Simulation summary

monoclinic Sc₂Bi₂Se₄TeS [C2/m, no. 12] was studied in B3LYP (remark: doubtful: it includes the strain energy of another functional's geometry), where its ΔH_mix relative to Bi₄Se₄TeS (C2/m) and Sc₄Se₄TeS (C2/m) equals 29.23 meV atom⁻¹.